DFT results

Formula, System, Theory, Remark, Shortest nonbonded H···Ge distance between adsorbate H and surface Ge [Å], Largest-magnitude change in C-H bond length on adsorption (signed) [Å], Largest C-C bond length change upon adsorption [Å]
C2H4 adsorption complex on Si0.5Ge0.5(100)-(2x1) at an hydrogen coverage of one atom per dimer atom, "intact molecule, surface coverage 0.82 nm^-2", r²SCAN+rVV10, "one random arrangement of the alloy; at best metastable, as a reacted form is lower in r2SCAN+rVV10", 3.33, 0.003, 0.000